## AgCuCl2 (P3m1, No. 156), +3.6% (0001) biaxial strain, out-of-plane dimension fixed
MACE-MPA-0+D3(BJ) (machine-learned potential) results
remark: without LO-TO splitting
maximum zone-center phonon frequency (no LO-TO splitting): 233 cm⁻¹